Computed values

the reaction MoCl4(g) + CH3OH(g) → Mo(s) + CO(g) + 4 HCl(g); optB88-vdW//rev-vdW-DF2 (remark: this method missed its lab check, putting depositions too far uphill); electronic reaction energy ΔE_r 2.28 eV; ΔG at 200 °C with each gas at 1 bar 0.09 eV; ΔG at 300 °C with each gas at 1 bar -0.28 eV; ΔG at 400 °C with each gas at 1 bar -0.66 eV
the reaction RuOF4(g) + 3 CH3OH(g) → Ru(s) + 2 CF2O(g) + CO2(g) + 6 H2(g); rev-vdW-DF2 (remark: this method missed its lab check, putting depositions too far uphill); electronic reaction energy ΔE_r -0.74 eV; ΔG at 200 °C with each gas at 1 bar -4.53 eV; ΔG at 300 °C with each gas at 1 bar -5.08 eV; ΔG at 400 °C with each gas at 1 bar -5.65 eV
the reaction Rh(MeCp)(chd)(g) + 12 NH3(g) → Rh(s) + 12 HCN(g) + 39/2 H2(g), chd: 1,3-cyclohexadiene; optB88-vdW//rev-vdW-DF2 (remark: this method missed its lab check, putting depositions too far uphill); electronic reaction energy ΔE_r 24.07 eV; ΔG at 200 °C with each gas at 1 bar 7.63 eV; ΔG at 300 °C with each gas at 1 bar 5.14 eV; ΔG at 400 °C with each gas at 1 bar 2.60 eV